DFT results

formula; theory; remark; breaking Zr-C bond distance at the TS [angstrom]; magnitude of the TS imaginary frequency with the slab atoms held fixed [cm-1]; net Bader charge of the adsorbate at the transition state [e]; zero-point energy correction to the forward activation energy [eV]
reaction ZrCp2Cl2* → ZrCpCl2* + (Cp)* on Si-terminated ZrSi2(021) (axes c < a < b); rev-vdW-DF2; "the barrier may be far too high, as the path may not begin at the reactant's lowest pose; the saddle is mainly another motion than the bond's breaking"; 2.50; 39; -0.30; -0.05